Computed values

Compound; System; Method; Remark; Result
α-cristobalite SiO2(101) with 2.4 OSiMe3 and 2.4 OH per nm²; "surface C atom (bonded to 3 H, and to B of the adsorbate; 1.1 Å below the adsorbate-free surface's top heavy atom) beside reacted BCl3 (split into CH3BCl2 (with CH3 from the slab, with no bond to the surface) and Cl (on Si)), coverage 0.61 per nm²"; r²SCAN on r²SCAN+rVV10 geometries; "one of several forms of this termination; other products may be lower"; "ground-state partial charge on C from Bader analysis -0.75 e; Bader charge of C with the core hole (hole charge included) -1.45 e"
one Ti atom filling a single Al vacancy 4.2 Å beneath the Al/Ru-terminated (110) facet of RuAl; -; RPBE on rescaled rev-vdW-DF2 geometries; the same calculation in rev-vdW-DF2 missed its lab check on pure metals; substitutional energy of Ti at the Al site (μ_Ti and μ_Al from the pure solids) -0.57 eV